DFT results

ordered MgIn0.8Ga0.2 [P4/mmm]; r2SCAN; minimum magnesium–gallium bond distance d_min 2.92 Å; minimum magnesium–indium bond distance d_min 3.15 Å
GaNb6Sb [Pm-3]; r2SCAN; d_NN(Nb–Nb) 2.60 Å; minimum niobium–gallium bond distance d_min 2.92 Å; minimum niobium–antimony bond distance d_min 2.93 Å
PtS2V [R-3m]; r2SCAN; minimum platinum–sulfur bond distance d_min 2.27 Å; minimum vanadium–sulfur bond distance d_min 2.32 Å
Ca2Fe2HO15Si5 [P-1]; r2SCAN+U; minimum hydrogen–oxygen bond distance d_min 1.01 Å; minimum silicon–oxygen bond distance d_min 1.59 Å; minimum iron–oxygen bond distance d_min 1.94 Å; minimum calcium–oxygen bond distance d_min 2.28 Å
Pt3Ru3V2 [Pmmm]; r2SCAN; minimum vanadium–ruthenium bond distance d_min 2.64 Å; minimum ruthenium–platinum bond distance d_min 2.67 Å; d_NN(Pt–Pt) 2.69 Å
F6GaLiPb [P312]; r2SCAN; minimum gallium–fluorine bond distance d_min 1.90 Å; minimum lithium–fluorine bond distance d_min 2.01 Å; minimum lead–fluorine bond distance d_min 2.47 Å
Hg2U [P6/mmm]; r2SCAN; d_NN(Hg–Hg) 2.94 Å; d_NN(U–U) 3.20 Å
CoKSe3Ta [P2_1/m]; r2SCAN; minimum cobalt–selenium bond distance d_min 2.37 Å; minimum tantalum–selenium bond distance d_min 2.51 Å; minimum potassium–selenium bond distance d_min 3.22 Å
Bi2LaPd2 [P4/nmm]; r2SCAN+rVV10; minimum palladium–bismuth bond distance d_min 2.64 Å; minimum lanthanum–palladium bond distance d_min 3.45 Å
Ba2Cu3GaSn4 [P-4m2]; r2SCAN; minimum copper–tin bond distance d_min 2.67 Å; minimum gallium–tin bond distance d_min 2.76 Å; minimum barium–tin bond distance d_min 3.52 Å
CeNaS4Zr [Imma]; r2SCAN+rVV10; minimum zirconium–sulfur bond distance d_min 2.56 Å; minimum sodium–sulfur bond distance d_min 2.68 Å; minimum cerium–sulfur bond distance d_min 2.82 Å
As5ITe7 [Cm]; r2SCAN+rVV10; minimum arsenic–tellurium bond distance d_min 2.64 Å; minimum arsenic–iodine bond distance d_min 2.68 Å
GeIr3Sr2 [R-3m]; r2SCAN; minimum iridium–germanium bond distance d_min 2.64 Å; minimum strontium–iridium bond distance d_min 3.08 Å
AgCu3F12K4 [I4/mmm]; r2SCAN+U; minimum copper–fluorine bond distance d_min 1.86 Å; minimum silver–fluorine bond distance d_min 2.04 Å; minimum potassium–fluorine bond distance d_min 2.91 Å
GeSr4Zn3 [Pmm2]; r2SCAN; d_NN(Zn–Zn) 2.55 Å; minimum zinc–germanium bond distance d_min 2.66 Å; minimum strontium–zinc bond distance d_min 3.27 Å; minimum strontium–germanium bond distance d_min 3.32 Å
BiBrPo [P3m1]; r2SCAN+rVV10; minimum bismuth–polonium bond distance d_min 3.09 Å; minimum bismuth–bromine bond distance d_min 3.15 Å
C10H12N4O4 [P2_1]; r2SCAN+rVV10; minimum hydrogen–oxygen bond distance d_min 0.99 Å; minimum hydrogen–nitrogen bond distance d_min 1.04 Å; minimum carbon–hydrogen bond distance d_min 1.08 Å; minimum carbon–oxygen bond distance d_min 1.23 Å; minimum carbon–nitrogen bond distance d_min 1.31 Å
Eu2O5U [C2/c]; r2SCAN; minimum uranium–oxygen bond distance d_min 2.05 Å; minimum europium–oxygen bond distance d_min 2.33 Å
Sr2Rh5Si4 [Fmmm]; r2SCAN; minimum rhodium–silicon bond distance d_min 2.36 Å; minimum strontium–silicon bond distance d_min 3.30 Å
Cs2LiCdSb2 [Ibam]; r2SCAN+rVV10; minimum cadmium–antimony bond distance d_min 2.91 Å; minimum lithium–antimony bond distance d_min 2.93 Å; minimum cesium–antimony bond distance d_min 3.81 Å
La2Rb3Te6U [C2/m]; r2SCAN+rVV10; minimum uranium–tellurium bond distance d_min 3.20 Å; minimum lanthanum–tellurium bond distance d_min 3.24 Å; minimum rubidium–tellurium bond distance d_min 3.64 Å
MoFe4Ir [F-43m]; r2SCAN; d_NN(Fe–Fe) 2.36 Å; minimum iron–iridium bond distance d_min 2.78 Å; minimum molybdenum–iron bond distance d_min 2.78 Å
CCoInMn2 [P4/mmm]; r2SCAN; minimum cobalt–carbon bond distance d_min 1.94 Å; minimum manganese–carbon bond distance d_min 2.03 Å; minimum manganese–indium bond distance d_min 2.81 Å
MoNd2O10Se2 [P-1]; r2SCAN; minimum selenium–oxygen bond distance d_min 1.68 Å; minimum molybdenum–oxygen bond distance d_min 1.75 Å; minimum neodymium–oxygen bond distance d_min 2.41 Å
AgPdPt2Sc4 [R-3m]; r2SCAN; minimum scandium–palladium bond distance d_min 2.82 Å; minimum scandium–platinum bond distance d_min 2.83 Å; minimum scandium–silver bond distance d_min 2.89 Å
CsIrLi6O6 [R-3m]; r2SCAN; minimum lithium–oxygen bond distance d_min 1.93 Å; minimum iridium–oxygen bond distance d_min 2.01 Å; minimum cesium–lithium bond distance d_min 3.00 Å
MoNb8W2 [C2/m]; r2SCAN; minimum niobium–tungsten bond distance d_min 2.76 Å; minimum niobium–molybdenum bond distance d_min 2.77 Å
Rb2PuCl5 [Pnma]; r2SCAN+rVV10; minimum plutonium–chlorine bond distance d_min 2.73 Å; minimum rubidium–chlorine bond distance d_min 3.23 Å
Sc13Co2 [P-1]; r2SCAN; minimum scandium–cobalt bond distance d_min 2.46 Å; d_NN(Sc–Sc) 3.18 Å
La2Co4Ge3As [P4mm]; r2SCAN; minimum cobalt–germanium bond distance d_min 2.33 Å; minimum cobalt–arsenic bond distance d_min 2.34 Å; minimum lanthanum–cobalt bond distance d_min 3.23 Å; minimum lanthanum–germanium bond distance d_min 3.24 Å
MnO10Si4Zn [P4/ncc]; r2SCAN+U; minimum silicon–oxygen bond distance d_min 1.60 Å; minimum zinc–oxygen bond distance d_min 2.05 Å; minimum manganese–oxygen bond distance d_min 2.13 Å
ordered Cs0.4Rb0.6Cl [C2/m]; r2SCAN+rVV10; minimum rubidium–chlorine bond distance d_min 3.10 Å; minimum cesium–chlorine bond distance d_min 3.50 Å